First-principles data

Calculations on Bi2Ti2O7 (P212121) with r2SCAN+rVV10 yield a calculated E_g of 2.86 eV. Experiment gives Bi2Ti2O7 (Fd-3m) a band gap of 3.0 eV. With HSE06, we obtain for CsZnSb (I4/mmm) a calculated E_g of 1.12 eV.